DFT results

Task: estimate the DFT (PBEsol) result for Ti4Si3GeTe4 (space group I-42m).
Answer: formation energy -0.68 eV per atom

As measured, MnSn2 (tetragonal, I4/mcm) has a formation enthalpy of -27.4 kJ/mol, or -0.0947 eV/atom (298 K).
Task: estimate the rSCAN result for MnSn2 (space group P4/mmm) (remark: not the ground state; doubtful: it includes the strain energy of another functional's geometry).
Answer: formation energy 0.13 eV per atom

Task: estimate the hybrid DFT (HSE06) result for CGe2Pb4Si (space group I-42m).
Answer: formation energy 0.69 eV per atom

Q: What does r²SCAN+rVV10 give for ZrTeSe4 (space group C2/m) (remark: doubtful: it includes the strain energy of another functional's geometry)?
A: The formation energy is -0.77 eV per atom.

Q: What does DFT (PBEsol) give for MgAg4Sn (space group F-43m)?
A: The formation energy is -0.07 eV per atom.

Task: estimate the DFT (PBEsol) result for BaSr3H6Br2 (space group Cm).
Answer: formation energy -1.06 eV per atom

Task: estimate the DFT (r2SCAN) result for Sr4O3 (space group P-43m).
Answer: formation energy -2.34 eV per atom

Task: estimate the rev-vdW-DF2 result for SrPb2Te3 (space group P-3m1).
Answer: formation energy -0.91 eV per atom

Task: estimate the SCAN result for PtPdAgMg (space group Pmmm).
Answer: formation energy -0.50 eV per atom

Q: What does DFT (r2SCAN) give for Ca2CdTe2S (space group Immm)?
A: The formation energy is -1.53 eV per atom.

Q: What does r²SCAN+rVV10 give for ScZr2Al (space group P4/mmm) (remark: doubtful: it includes the strain energy of another functional's geometry)?
A: The formation energy is -0.22 eV per atom.

Q: What does optB88-vdW give for LaZr2Ir2 (space group I4/mmm)?
A: The formation energy is -0.86 eV per atom.

Task: estimate the SG4 result for Hf4CN2 (space group I4/mmm).
Answer: formation energy -1.41 eV per atom

Q: What does DFT (r2SCAN) give for AlTiSiN (space group P6_3mc)?
A: The formation energy is -0.42 eV per atom.

Q: What does r²SCAN+rVV10+SOC give for HfZrSnS6 (space group Cm)?
A: The formation energy is -1.41 eV per atom.

Task: estimate the vdW-DF-cx result for NaNbO2 (space group R3m).
Answer: formation energy -2.45 eV per atom

Task: estimate the hybrid DFT (HSE06) result for Ga4Al2PSb5 (space group P3m1).
Answer: formation energy -0.26 eV per atom

Q: What does DFT (PBEsol) give for NaAl2BiO6 (space group R3)?
A: The formation energy is -2.05 eV per atom.

Task: estimate the WC result for MgCdHg2Se4 (space group P3m1) (remark: doubtful: it includes the strain energy of another functional's geometry).
Answer: formation energy -0.55 eV per atom

Task: estimate the DFT-LDA result for KSc2NbO6 (space group C2/m) (remark: doubtful: it includes the strain energy of another functional's geometry).
Answer: formation energy -3.24 eV per atom

Task: estimate the DFT-LDA result for In4Al3P2Sb5 (space group R3m) (remark: doubtful: it includes the strain energy of another functional's geometry).
Answer: formation energy -0.11 eV per atom

Task: estimate the HSE06+D3(BJ) result for As4Se3 (space group R-3m).
Answer: formation energy -0.06 eV per atom

As measured, CuI (F-43m) has a formation enthalpy of -67.9 kJ/mol (298.15 K).
Task: estimate the LAK result for marshite (CuI).
Answer: formation energy -0.45 eV per atom

Task: estimate the DFT-LDA result for HfTiSe2Te2 (space group P3m1).
Answer: formation energy -0.99 eV per atom

Q: What does AM05 give for ScAsSSe3 (space group P1)?
A: The formation energy is -0.56 eV per atom.

Task: estimate the DFT-LDA result for Y2Tl2TeS3 (space group Cm) (remark: doubtful: it includes the strain energy of another functional's geometry).
Answer: formation energy -1.43 eV per atom

Q: What does DFT-LDA give for ordered CdSe0.5Te0.5 (space group P3m1) (remark: doubtful: it includes the strain energy of another functional's geometry)?
A: The formation energy is -0.40 eV per atom.

Task: estimate the r²SCAN+D3(BJ) result for KNaZn2Sb2 (space group P-3m1) (remark: doubtful: it includes the strain energy of another functional's geometry).
Answer: formation energy -0.46 eV per atom

Q: What does TPSS give for SrMgGaAl2 (space group Imm2)?
A: The formation energy is -0.27 eV per atom.

Task: estimate the r²SCAN+D3(BJ) result for In2Ga3N2As3 (space group Imm2) (remark: doubtful: it includes the strain energy of another functional's geometry).
Answer: formation energy -0.18 eV per atom

Q: What does AM05 give for Pt2CuAl (space group Pmmm)?
A: The formation energy is -0.69 eV per atom.

Q: What does PET-MAD-S 1.6 (machine-learned potential) give for Cs2LiRhF6 (space group P-3m1)?
A: The formation energy is -2.68 eV per atom.